| Crystal | Symmetry | System | Theory | Remark | net spin moment [Bohr magnetons per atom] | experiment |
|---|---|---|---|---|---|---|
| magnesium manganese(III) oxide (MgMn<sub>2</sub>O<sub>4</sub>) | Fd-3m | lattice fixed to that of MgNi<sub>2</sub>O<sub>4</sub> | DFT-PBEsol | - | 0.57 | unstrained MgMn2O4 (phase not stated): saturation moment per atom = 0.029 μB (4.2 K, approximate) |
| ZrCrSb (zirconium chromium antimonide) | Pnma | - | PBEsol+U | - | 0.00 | - |
| B2 MnPd | Pm-3m | - | PBEsol+SOC | not the ground state | 2.19 | - |
| Cr3AgO8 | C2/m | - | AM05 | - | 0.25 | - |
| Cr<sub>2</sub>FeGaN (chromium iron gallium nitride) | P4/mmm | +2.4% biaxial strain parallel to (001) | DFT-PBEsol | - | 0.28 | - |
| Hf6TiMnPd4 | I4mm | +1.5% shear strain between [110] and [001] | DFT-r2SCAN | not the ground state; doubtful | 0.18 | - |
| Ag<sub>5</sub>Mn<sub>2</sub>Sb (silver manganese antimonide) | I4mm | - | r²SCAN+rVV10 | - | 0.00 | - |
| Mn6CoAl | P4/mmm | - | WC | doubtful | 0.78 | - |